{"compound": "model SiOCH: methylated a-SiO2, 2.8 Si-CH3 nm⁻², 1.4 OH nm⁻²", "system": "1-hexene adsorbed, supercell area of 1.45 nm²", "method": "optB88-vdW//r2SCAN+rVV10", "remark": "not checked against measurements; one patch of a glass that a learned potential made; the slab may have a lower form", "molecular E_ads, negative for exothermic adsorption [eV]": -0.86}
{"compound": "amorphous Si3N4 with 4.3 NH2 and 4.3 NH per nm²", "system": "HfCl4 adsorbed on a full inhibitor layer of dichlorodimethylsilane (bound by SiMe2Cl2 + H* → SiC2H6Cl* + HCl; 2.6 per nm²), less one molecule per cell,, 1.16 nm² cell", "method": "HSE06-D3(BJ)//r2SCAN+rVV10", "remark": "not checked against measurements; one patch of a glass that a learned potential made; the slab has a lower form", "molecular E_ads, negative for exothermic adsorption [eV]": -1.93}
{"compound": "W(110) (clean surface)", "system": "triisobutylaluminium adsorbed, supercell area of 1.48 nm²", "method": "r2SCAN+rVV10", "molecular E_ads, negative for exothermic adsorption [eV]": -3.10}
{"compound": "Ru(0001) (clean surface)", "system": "TaCl5 adsorbed on a full inhibitor layer of aniline (bound by aniline → C6H6N* + ½ H2; 1.9 per nm²), less one molecule per cell,, supercell area of 1.57 nm²", "method": "optB88-vdW//r2SCAN+rVV10", "remark": "not checked against measurements", "molecular E_ads, negative for exothermic adsorption [eV]": -3.51}
{"compound": "a-Al2O3 (7.2 OH/nm²)", "system": "Mo(CO)6 adsorbed on a full inhibitor layer of butyl(dimethylamino)dimethylsilane (bound by SiMe2(nBu)(NMe2) + H* → SiC6H15* + C2H7N; 2.7 per nm²), less one molecule per cell,, supercell area of 1.11 nm²", "method": "r2SCAN+rVV10", "remark": "not checked against measurements; one patch of a glass that a learned potential made; the reference layer relaxed to a lower form; the slab has a lower form", "molecular E_ads, negative for exothermic adsorption [eV]": -0.47}